{"formula": "ordered Hf0.5Zr0.5O2", "sg": "Pc", "case": "F–Ti defect pair (F_O–Ti_Hf), polar orthorhombic phase, Hf and Zr in alternate (001) planes, charge -1, spin 1, on the O site with 2 Hf and 1 Zr at a mean 2.11 Å, about C1 symmetry", "xc": "r2SCAN on HSE06 geometries", "net spin on all the F atoms [electrons]": 0.03, "net spin on all the Hf atoms [electrons]": 0.04, "net spin on all the O atoms [electrons]": 0.23, "net spin on all the Ti atoms [electrons]": 1.56, "net spin on all the Zr atoms [electrons]": 0.14}
{"formula": "α-cristobalite SiO2(101) slab bearing 4.9 single silanols (≡Si-OH) per square nanometer of surface", "case": "band of the O-H stretch of weakly hydrogen-bonded OH bonded to Si (the higher in wavenumber of 2 such; 4 modes per cell), 1.6 nm² cell", "xc": "HSE06-D3(BJ)", "remark": "not checked against measurements", "infrared intensity (per cell, field normal to the surface) [km/mol]": 22}
{"formula": "ferroelectric Pca2_1 ZrO2(111) film sandwiched between Ru(0001) electrodes under short-circuit conditions", "case": "6 cation planes thick, hcp Ru strained to fit the film, abrupt single-domain model, polarization counted from cubic fluorite, with 1/2 O removed for each outermost cation at its top interface, polarized toward the top interface", "xc": "PBEsol on r2SCAN+rVV10 geometries", "remark": "not checked against measurements", "shift of the top interface's electron barrier from the stoichiometric interface's [eV]": -0.38}
{"formula": "H-covered InN(0001)", "case": "reaction In(CH3)3(g) + H* → In(CH3)2* + CH4(g) (exchange with a surface group; the molecule's C atom bonds to the surface group's H atom, and the rest of the molecule stays on the surface) at a surface In atom, H on three top atoms in four, 1.30 nm² cell", "xc": "RPBE//r2SCAN+rVV10", "remark": "not checked against measurements; a carrier lies partly on the slab's underside; its electronic state is in doubt; other bonds change too; the product isn't quite the equation's", "reaction energy (from the separated reactants to the separated products) [eV]": -0.94, "desorption energy of the gaseous product [eV]": -0.20}
{"formula": "5-atom Sb cluster adsorbed on H-passivated Si(100)-2×1, one H bonded to every dimer atom", "case": "unreacted with the surface", "xc": "rev-vdW-DF2", "remark": "the same calculation in r2SCAN+rVV10 missed its lab check; the flat form isn't level", "energy of the heaped or upright form less the flat-lying form [eV]": -0.93}
{"formula": "hydroxylated m-HfO2(-111) slab with 2.3 singly coordinated and 2.3 bridge-bonded OH groups per nm² of surface", "case": "C atom (bonded to H, 2 C and Hf; one of 8 alike) of intact adsorbed Hf(MeCp)2Me(OMe), coverage 0.76 per nm²", "xc": "r2SCAN ΔSCF on r2SCAN+rVV10 geometries", "remark": "not checked against measurements", "core-level C 1s binding-energy shift (relative to C bonded to H, 2 C and Hf in gaseous Hf(MeCp)2Me(OMe), a mean over 8 such atoms) [eV]": -0.25, "initial-state part of the C 1s shift (relative to C bonded to H, 2 C and Hf in gaseous Hf(MeCp)2Me(OMe), a mean over 8 such atoms) [eV]": 0.56, "final-state (screening) part of the C 1s shift (relative to C bonded to H, 2 C and Hf in gaseous Hf(MeCp)2Me(OMe), a mean over 8 such atoms) [eV]": -0.81}
{"formula": "wurtzite aluminum nitride", "sg": "P63mc", "case": "Ga–Li defect pair (Ga_Al–Li_Al), charge +1, spin 3/2, about Cs symmetry, nucleus: Al with 4 N at 1.87 to 1.90 Å, 1.9 Å from the atom with the most spin, mean of 2 alike", "xc": "PBEsol on HSE06 geometries", "remark": "the isotropic part lacks core polarization", "isotropic ²⁷Al hyperfine coupling a [MHz]": -7.15, "axial ²⁷Al hyperfine coupling b (A∥ = a + 2b) [MHz]": 0.38}
{"formula": "the aqueous cleavage of the Ge-O bond of Ge(OH)3-OSiH3 (a cluster model of SiGe's oxide) by F⁻", "case": "2 further explicit waters, etchant at 1 mol/L, associative path", "xc": "ωB97M-V/C-PCM//B3LYP-D4", "remark": "this method missed its lab check", "Gibbs energy barrier at 25 °C (largest rise from the reactants or any minimum reached first) [kJ/mol]": 53.6, "log10 of the Eyring rate per bond in s⁻¹ (25 °C, 1 mol/L of etchant)": 3.4}
{"formula": "In-Ga-O in the amorphous phase (In:Ga at. ratio 1:5)", "case": "defect-free, quenched sample 3", "xc": "LAK ΔSCF on r2SCAN geometries", "remark": "such values missed their lab check; a learned potential made the glass", "change in the mean binding-energy difference O 1s less In 3d (relative to crystalline In2O3) [eV]": 0.43, "change in the mean binding-energy difference O 1s less Ga 2p (relative to crystalline β-Ga2O3) [eV]": -0.10}
{"formula": "first transition state in the aqueous cleavage of the Si-O bond of Si(OH)3-OGe(OH)3 (a cluster model of SiGe's oxide) by water (helped by NH3)", "case": "3 further explicit waters, etchant at 1 mol/L, associative path; at this point: Si-O forms and H transfer", "xc": "B3LYP-D4/C-PCM", "Si-O distance (bond to the leaving group) [Å]": 1.634, "magnitude of the imaginary frequency [cm-1]": 770, "Si-O distance (forming bond) [Å]": 2.174, "angle between the forming bond and the bond to the leaving group [degrees]": 83}
{"formula": "amorphous oxide with a metal composition of In:Ga:Zn = 2:1:2", "case": "O atom (neighbours Ga at 1.82 Å (which has 4 O), Zn at 2.00 Å (4 O), In at 2.16 Å (5 O), In at 2.40 Å (6 O)), defect-free, quenched sample 7", "xc": "r2SCAN meta-GGA", "remark": "not checked against measurements; a learned potential made the glass", "initial-state O 1s binding-energy shift (relative to its element's mean in the defect-free film) [eV]": 0.33}
{"formula": "(0001)-oriented wurtzite Al0.67Sc0.33N between short-circuited titanium-terminated TiN(111) electrodes", "case": "8 cation planes thick, ordered alloy with zigzag chains of the rarer cation, rock-salt TiN strained to fit the film, single domain, with 1/3 F added for each outermost cation at its top interface, polarized toward the top interface", "xc": "r2SCAN+rVV10", "remark": "not checked against measurements; the electrode is strained by up to 5.6%", "out-of-plane polarization in the film's middle as a share of the bulk's [%]": 103}
{"formula": "amorphous In-Ga-Zn oxide (In:Ga:Zn = 1:2:1)", "case": "Ga atom (neighbours O at 1.83, 1.84 and 1.85 Å; H at 1.65 Å; nearest metal Zn at 3.05 Å; 1.65 Å from the defect) at an O vacancy holding one H (charge -1; as H on metal; the missing O was bonded to 1 In and 2 Ga; nearest metals Ga at 1.9 Å, Ga at 1.9 Å, Zn at 3.0 Å, Ga at 3.1 Å and Ga at 3.2 Å)", "xc": "LAK on r2SCAN geometries", "remark": "such values missed their lab check; a learned potential made the glass; it may ionize in a larger cell; metals trap two of the electrons, and in HSE06 such forms are almost never as stable as charge +1; includes a lasting rearrangement of the glass", "quadrupole coupling C_Q of ⁷¹Ga [MHz]": 10.6, "field-gradient asymmetry η": 0.51}
{"formula": "hydroxylated MgO(111) carrying 13.1 bridging OH per square nanometre, with adsorbed NH2", "case": "coverage 1.09 per nm², intact", "xc": "RPBE-D3//r2SCAN+rVV10", "remark": "not checked against measurements", "adsorption energy (negative if bound) [eV]": -0.35}
{"formula": "In-Zn-O in the amorphous phase (In:Zn at. ratio 5:1)", "case": "O atom (bonded to 3 In and 1 Zn at 2.14 to 2.25 Å), defect-free, quenched sample 6", "xc": "LAK on r2SCAN geometries", "remark": "such values missed their lab check; a learned potential made the glass", "quadrupole coupling C_Q of ¹⁷O [MHz]": 2.10}
{"formula": "S added to a threefold-coordinated Si atom (bonded to three C) near the interface of SiO2 with the polar surfaces of 4H-SiC", "case": "0.8 Å into the 4H-SiC from interface 1, the Si face, (0001), of 4H-SiC against SiO2", "xc": "r2SCAN meta-GGA", "remark": "one site in one model; shallow levels aren't counted; a lower structure may be missing; the passivant also bonds to other atoms; its rebonding leaves an atom further out short of a bond; its depth differs with its charge", "stable charge with the Fermi level at the VBM of 4H-SiC [e]": 1, "stable charge with the Fermi level at the CBM of 4H-SiC [e]": -1}
{"formula": "Ag3Sn", "sg": "Pmmn", "case": "D0a structure, axes b < c < a, in tension along [100], other stresses relaxed", "xc": "DFT (PBEsol)", "remark": "not checked against measurements", "engineering tensile strain at the peak stress [%]": 10}
{"formula": "Ir(111), with a quarter layer of O in fcc hollows (2×2)", "case": "intact adsorbed Al(NMe2)3, coverage 0.98 per nm²", "xc": "r2SCAN on r2SCAN+rVV10 geometries", "work function with the adsorbate [eV]": 4.01}
{"formula": "atomic H adsorbed on Al/Sc-terminated Al3Sc(111) precovered with 10.3 H per nm²", "case": "2.03 nm² cell", "xc": "rev-vdW-DF2", "net Bader charge on the adsorbate [e]": -0.74, "work function change on adsorption [eV]": 0.03, "highest harmonic wavenumber of the adsorbate [cm-1]": 1311}
{"formula": "HCHO(ads) → CH2(ads) + O(ads) on Ti5Si3(0001) with mixed Si/Ti termination", "xc": "optB88-vdW//rev-vdW-DF2", "remark": "not checked against measurements; the program warned about an electronic state; an adsorbed atom has sunk below the surface", "reaction energy (each species adsorbed separately) [eV]": -2.72}
{"formula": "cubic yttria", "sg": "Ia-3", "case": "Ge–Zr defect pair (Ge_Y–Zr_Y), charge -2, on the Y site with 6 O at 2.25 to 2.33 Å and the Y site with 6 O at 2.28 Å, atom: O with 1 Zr at 1.97 Å and 2 Y at 2.21 to 2.32 Å, 2.0 Å from the defect", "xc": "r2SCAN ΔSCF", "remark": "such values missed their lab check", "core-level O 1s binding-energy shift (relative to the perfect crystal) [eV]": -0.95, "initial-state part of the O 1s shift (relative to the perfect crystal) [eV]": -0.75, "final-state (screening) part of the O 1s shift (relative to the perfect crystal) [eV]": -0.20}
{"formula": "zinc-blende indium arsenide", "sg": "F-43m", "case": "vanadium substitutional on In, neutral, 2 unpaired electrons, 1e20 defects/cm³", "xc": "PBEsol (partly with r2SCAN force constants) + T-matrix and Boltzmann transport", "remark": "the same calculation in r2SCAN missed its lab check; leaves out scattering by the defect's spin or reorientation; the host's gap nearly or wholly closes in this functional", "reduction of the lattice thermal conductivity at 300 K [%]": 29, "added thermal resistivity at 300 K [m K/kW]": 19}
{"formula": "alpha-quartz germania", "case": "Y substitutional on Ge (Y_Ge), charge +2, spin 3/2, about C1 symmetry, nucleus: O with 1 Ge at 1.82 Å and 1 Y at 2.39 Å, 2.9 Å from the atom with the most spin", "xc": "HSE06 hybrid DFT", "remark": "a lower, rearranged state exists; a state with opposed spins is lower; the ground state is unsure", "isotropic ¹⁷O hyperfine coupling a [MHz]": -17.7, "axial ¹⁷O hyperfine coupling b (A∥ = a + 2b) [MHz]": -44.8, "quadrupole coupling eQVzz/h of ¹⁷O [MHz]": -14.0, "field-gradient asymmetry η": 0.75, "net spin on the atom (in its Voronoi cell) [electrons]": 0.925, "net s spin on the atom (in its PAW sphere) [electrons]": 0.013}
{"formula": "the reaction Mo(PF3)6* → Mo(PF3)5* + PF3* on Si-terminated tetragonal MoSi2(112) precovered with 2.4 Cl per nm²", "case": "1.65 nm² cell", "xc": "harmonic transition-state theory on optB88-vdW//rev-vdW-DF2", "remark": "the same calculation in rev-vdW-DF2 missed its lab check on clean surfaces' barriers; may be too fast, as any rise to the separated fragments isn't counted", "log10 of the forward rate constant in s⁻¹ (200 °C)": -1.8, "log10 of the forward rate constant in s⁻¹ (300 °C)": 0.9, "log10 of the forward rate constant in s⁻¹ (400 °C)": 2.8, "log10 of the reaction probability per collision from the gas (300 °C, if the layer doesn't block it)": -9.6}